Calculated properties

According to WC, monoclinic PbAgBrCl2 [Pm] (remark: doubtful: it includes the strain energy of another functional's geometry) has an energy of mixing from AgPbBr3 and AgPbCl3 in the Pm structure of -1.954 meV/atom.